DFT results

When Sc5YN6 (Pmmm, orthorhombic) ((001)-plane biaxial strain: -3%) is calculated with MACE-MPA-0 (machine-learned potential), the total energy per atom referenced to zero strain is 31.05 meV per atom and the average of the two in-plane principal stresses (tension taken as positive) is -14.49 GPa.
When ordered ZrGe0.5Si0.5O4 (I-4, tetragonal) ((100)-plane biaxial strain: -1%) is calculated with rigid-ion Morse (force field), the total energy per atom referenced to zero strain is 2.989 meV per atom and the average of the two in-plane principal stresses (tension taken as positive) is -4.775 GPa.
When Sc2La3N5 (C2/m, monoclinic) ((001)-plane biaxial strain: +1.5%) is calculated with DFT (PBEsol), the total energy per atom referenced to zero strain is 5.773 meV per atom and the average of the two in-plane principal stresses (tension taken as positive) is 4.072 GPa.
When CoNiGeSi (P21) (-1% biaxial strain in the (100) plane) is calculated with MS2 (remark: doubtful: it includes the strain energy of another functional's geometry), the total energy per atom referenced to zero strain is -5.032 meV per atom.
We ran DFT (PBE) on Ca2TiSiO6 (P4/mmm) (-2.25% uniaxial strain along [001]) and found that its total energy per atom referenced to zero strain is 4.935 meV per atom and its uniaxial stress σ (positive in tension) is -6.613 GPa.
We ran DFT (PBE) on YSc2Al2N5 (R3m) (+1.5% biaxial strain in the (10-10) plane, other dimensions held) and found that its total energy per atom referenced to zero strain is 7.143 meV per atom and its average of the two in-plane principal stresses (tension taken as positive) is 6.955 GPa.
We ran MACE-MPA-0+D3(BJ) (machine-learned potential) on BiSb3SeTe5 (Cm) (-1.2% biaxial strain in the (100) plane) and found that its total energy per atom referenced to zero strain is 1.624 meV per atom and its average of the two in-plane principal stresses (tension taken as positive) is -0.705 GPa.
When CaMgCo2Al8 (Cmmm) (-1% biaxial strain in the (001) plane) is calculated with PET-OMat-S (machine-learned potential), the total energy per atom referenced to zero strain is 1.274 meV per atom and the average of the two in-plane principal stresses (tension taken as positive) is -1.199 GPa.
When ordered In0.5GaAl0.5O3 (R3, rhombohedral) (under uniaxial strain of +3% in the [0001] direction) is calculated with DFT (PBEsol), the total energy per atom referenced to zero strain is 6.802 meV per atom and the uniaxial stress σ (positive in tension) is 7.727 GPa.
We ran DFT (r2SCAN) on GaIn2PSb2 (I-4m2, tetragonal) (under uniaxial strain of +1% in the [001] direction) and found that its total energy per atom referenced to zero strain is 0.513 meV per atom and its uniaxial stress σ (positive in tension) is 0.545 GPa.
We ran rev-vdW-DF2 on Ta2Nb4C3 (P-3m1) (-0.75% uniaxial strain along [1-100]) and found that its total energy per atom referenced to zero strain is 0.579 meV per atom and its uniaxial stress σ (positive in tension) is -1.934 GPa.
When HfSnPb2O6 (R3m, rhombohedral) (under uniaxial strain of -3% in the [11-20] direction) is calculated with DFT (PBE), the total energy per atom referenced to zero strain is 7.924 meV per atom and the uniaxial stress σ (positive in tension) is -5.699 GPa.